crystal  case  theory  remark  result
the Σ11 (332)[1-10] symmetric tilt grain boundary in CsCl-type IrAl  -  DFT (PBEsol)  not checked against measurements  W_sep (work of separation) 3.73 J m-2
(311) twin boundary in rutile TiO2  -  HSE06 hybrid DFT  not checked against measurements; may depend on the cell's size; the cut leaves faces that lie above the crystal's plain ones  W_sep (work of separation) 1.53 J m-2
Σ3 (552)/(112)[1-10] ATGB in CsCl-type NiAl  -  DFT (PBEsol)  not checked against measurements; a lower structure may exist; the cut leaves faces that lie above the crystal's plain ones  W_sep (work of separation) 3.88 J m-2
Σ37 (750)[001] symmetric tilt grain boundary in fcc Cu  -  DFT (PBEsol)  not checked against measurements  W_sep (work of separation) 3.22 J m-2
Σ = 13 (320) symmetrical tilt boundary about [001] in b.c.c. iron  -  DFT (PBEsol)  not checked against measurements; may depend on the cell's size  W_sep (work of separation) 4.42 J m-2
the (-103) twin boundary in monoclinic HfO2  -  r2SCAN meta-GGA  not checked against measurements; a lower structure may exist; may depend on the cell's size  W_sep (work of separation) 2.30 J m-2
Σ59 (553)[1-10] symmetric tilt grain boundary in rock-salt MgO  -  HSE06 hybrid DFT  not checked against measurements  W_sep (work of separation) 2.75 J m-2
fluorite NiSi2(111)/NiSi2(111) interface (Si termination on both sides) with 8 × 10¹⁴ O atoms/cm²  bottom layer first, close-packed rows kept parallel, leads in twinned orientation  RPBE  the same calculation in r2SCAN missed its lab check; an idealized interface; the parted faces rebuild  minimum work of separation 1.04 J m-2
fcc Al(111)/Al(111) interface with 8 × 10¹⁴ C atoms/cm² between the two sides  stack order bottom → top, close-packed atomic rows parallel, both electrodes aligned  DFT (PBEsol)  the same calculation in r2SCAN missed its lab check; an idealized interface; the parted faces rebuild  minimum work of separation 2.36 J m-2
symmetric Σ29 (730) [001] tilt boundary in fcc iridium  -  DFT (PBEsol)  not checked against measurements  W_sep (work of separation) 5.08 J m-2
bcc Ta Σ33(118)[1-10] STGB  -  DFT (PBEsol)  not checked against measurements  W_sep (work of separation) 4.61 J m-2
the D023 Al3Zr(114) / 7.7 F atoms per nm² / D023 Al3Zr(114) junction  listed from the bottom up, close-packed rows parallel, the two leads aligned  r2SCAN meta-GGA  this method missed its lab check; an idealized interface; the parted faces rebuild  minimum work of separation 1.57 J m-2